First-principles data

r2SCAN+rVV10 run on orthorhombic Ge2Sb2Se7 (Cmcm) finished: calculated minimum direct energy gap = 1.03 eV
G0W0 with spin-orbit coupling run on Fr2PtSb2 (Cmcm) finished: calculated band gap = 1.25 eV
r2SCAN+U run on monoclinic AgNi4O5 (C2/m) finished: calculated minimum direct energy gap = 0.65 eV
r2SCAN+rVV10 run on triclinic HfSnMoTe6 (P1) finished: formation energy = -0.46 eV atom⁻¹
r2SCANh run on spinel cadmium gallate finished: average volume per atom = 11.3 A^3/atom
r2SCAN+rVV10 run on orthorhombic BiCuInSe4 (Imma) finished: magnetic moment per atom = 0.00 μ_B/atom
r2SCAN run on VWNi2 (I-4m2) finished: maximum local moment m_max = 1.28 μ_B, saturation magnetization = 0.65 T, absolute value of the spin polarization at EF = 18 %, ferromagnetic stabilization energy relative to the lowest competing magnetic order = 69 meV per magnetic atom
r2SCAN run on orthorhombic InRhVO6 (Pmmn) finished: average volume per atom = 12.1 A^3/atom
r2SCAN+rVV10 run on orthorhombic magnesium telluromolybdate (P21212) finished: calculated density = 4.91 g/cm^3, energy above the convex hull of competing phases = 11 meV per atom, cohesive energy (E_coh) = 5.10 eV atom⁻¹
r2SCAN run on tetragonal TaNb3Be4B4 (P42cm) finished: formation energy = -0.72 eV atom⁻¹
r2SCAN run on orthorhombic WFeB(210) surface (Pnma) finished: γ_surf = 3.10 J/m^2
r2SCAN+rVV10 run on monoclinic Ti2VTeSe4 (C2/m) finished: calculated density = 5.65 g/cm^3, energy above the convex hull of competing phases = 33 meV per atom, cohesive energy (E_coh) = 4.65 eV atom⁻¹, density of states at the Fermi energy = 0.42 per eV per atom
r2SCAN+U run on BeMn4SiB4PoO12 (I-4) finished: calculated density = 4.34 g/cm^3
r2SCAN run on Cr3Fe3Ge2C (Amm2) finished: average volume per atom = 11.9 A^3/atom
r2SCAN run on monoclinic Gd2NbO5 (P21/c) finished: formation energy = -3.36 eV atom⁻¹
r2SCAN+U run on Ca3Cu8O11 (P2/m) finished: average volume per atom = 12.0 A^3/atom